According to r2SCAN + T-matrix and Boltzmann transport, a $\mathrm{Pb_{Si}}$ center in 3C-silicon carbide (neutral, 1e20 defects/cm³) (remark: this method missed its lab check) has a lattice thermal conductivity κ$_{L}$ at 300 K in the mass-only approximation for defect scattering of 170 W/(m·K) and a LTC at 300 K with the defect modelled solely by changes in interatomic force constants of 361 W/(m·K).